According to r2SCAN meta-GGA, an H atom (of a hydroxyl; nearest O at 0.971 and 2.04 Å; its O has Ga at 1.87 Å (which has 5 O), Ga at 2.14 Å (5 O)) at interstitial H (charge -1; as a hydroxyl; nearest metals Ga at 2.3 Å, Ga at 2.8 Å, Ga at 2.8 Å, Ga at 2.8 Å and Ga at 3.2 Å) in a-InGaO (In:Ga = 1:5) (remark: such values missed their lab check, which had only other elements; a learned potential made the glass; the structure isn't a minimum in HSE06; metals trap two of the electrons, and in HSE06 such forms are almost never as stable as charge +1) has a ²H QCC (C_Q) of 0.283 MHz and an EFG asymmetry parameter η of 0.07.